First-principles data

AlCuMnPt, (110) thin film, approximately 11 Å thick, with Ga on the outermost Al sites by PBEsol+DMFT -> largest lasting magnetic moment of any d shell in the paramagnetic regime 3.898 μ_B, largest instantaneous d-shell magnetic moment 3.985 μ_B
Sr2RuAlO6 (space group Fm-3m), neutral Sr vacancy, 40-atom cell by PBEsol+DMFT (remark: not the ground state) -> largest lasting magnetic moment of any d shell in the paramagnetic regime 1.766 μ_B, largest instantaneous d-shell magnetic moment 2.303 μ_B
InPd (space group Pm$\bar{3}$m, no. 221), Fe dopant on a Pd site, site fraction 1/16 by PBEsol+DMFT -> largest lasting magnetic moment of any d shell in the paramagnetic regime 2.165 μ_B, largest instantaneous d-shell magnetic moment 2.442 μ_B
PrMo2Si2C (space group P4/mmm) by PBEsol+DMFT -> largest lasting magnetic moment of any d shell in the paramagnetic regime 0.121 μ_B, largest instantaneous d-shell magnetic moment 1.723 μ_B, quasiparticle mass renormalisation 1.102
Ga$_{4}$Mn (space group R$\bar{3}$m, no. 166) by PBEsol+DMFT -> largest lasting magnetic moment of any d shell in the paramagnetic regime 0.659 μ_B, largest instantaneous d-shell magnetic moment 1.987 μ_B
MnIr4 (space group I4/m), (001) surface, 7.6 Å film by PBEsol+DMFT (remark: not the ground state) -> largest lasting magnetic moment of any d shell in the paramagnetic regime 3.891 μ_B, largest instantaneous d-shell magnetic moment 3.993 μ_B
CuO (space group P42/mmc), P substituting for O, 12.5% P by PBEsol+DMFT -> largest lasting magnetic moment of any d shell in the paramagnetic regime 0.816 μ_B, largest instantaneous d-shell magnetic moment 0.957 μ_B
Heusler Co$_{2}$FeGe, Ga dopant on a Ge site, site fraction 1/8 by PBEsol+DMFT -> largest lasting magnetic moment of any d shell in the paramagnetic regime 2.578 μ_B, largest instantaneous d-shell magnetic moment 2.766 μ_B
SnTi$_{2}$ (space group P6$_{3}$/mmc, no. 194) by PBEsol+DMFT -> largest lasting magnetic moment of any d shell in the paramagnetic regime 0.213 μ_B, largest instantaneous d-shell magnetic moment 1.695 μ_B
MoFe4 (space group I4/m), neutral Mo vacancy, 25-atom cell by PBEsol+DMFT -> largest lasting magnetic moment of any d shell in the paramagnetic regime 1.688 μ_B, largest instantaneous d-shell magnetic moment 2.331 μ_B
Ni2GeO4 (space group Fd-3m), P substituting for O, 1 in 32 by PBEsol+DMFT -> largest lasting magnetic moment of any d shell in the paramagnetic regime 1.880 μ_B, largest instantaneous d-shell magnetic moment 1.913 μ_B
Fe8Co2Si (space group C2/m), (100) surface, 6.9 Å film by PBEsol+DMFT -> largest lasting magnetic moment of any d shell in the paramagnetic regime 2.439 μ_B, largest instantaneous d-shell magnetic moment 2.696 μ_B